First-principles data

* HgSi2O4 (P6/mmm): r2SCAN+rVV10 calculated density 4.98 g/cm^3, energy relative to competing phases 115 meV per atom, cohesive energy per atom 5.61 eV/atom
* Cs2Nb3O5F7 (C2/c): r2SCAN+rVV10 calculated density 4.36 g/cm^3, energy relative to competing phases -9 meV per atom, cohesive energy per atom 5.72 eV/atom
* UZr2TaN4 (P3m1): r²SCAN calculated density 11.13 g/cm^3, energy relative to competing phases 75 meV per atom, cohesive energy per atom 7.14 eV/atom, DOS at the Fermi level 0.33 per eV per atom
* TaO (Pm-3m): GGA-PBE calculated density 12.93 g/cm^3, cohesive energy per atom 7.59 eV/atom, DOS at the Fermi level 0.30 per eV per atom
* NaRe3O2N4 (C2/c), nonmagnetic calculation: r²SCAN calculated density 8.74 g/cm^3, cohesive energy per atom 5.54 eV/atom
* ZnMn2O3 (Cc): r²SCAN calculated density 4.92 g/cm^3, cohesive energy per atom 4.54 eV/atom
* Mg2FeO3 (C2/m): r2SCAN+U calculated density 4.39 g/cm^3, energy relative to competing phases 14 meV per atom
* FeGa3 (P4_2/mnm): r²SCAN calculated density 7.08 g/cm^3, energy relative to competing phases -18 meV per atom, cohesive energy per atom 3.40 eV/atom
* TlCdI3 (Pnma): r²SCAN calculated density 6.15 g/cm^3, energy relative to competing phases 4 meV per atom, cohesive energy per atom 2.12 eV/atom
* CrMo3N4 (Pm): r²SCAN calculated density 8.45 g/cm^3, cohesive energy per atom 5.47 eV/atom, DOS at the Fermi level 0.25 per eV per atom
* Li5ZnSnSb (P-6m2): r2SCAN+rVV10 calculated density 3.67 g/cm^3, energy relative to competing phases 13 meV per atom, cohesive energy per atom 2.54 eV/atom, DOS at the Fermi level 0.05 per eV per atom
* Rb3(OH)3·2H2O (P1): r2SCAN+rVV10 calculated density 3.15 g/cm^3, cohesive energy per atom 3.55 eV/atom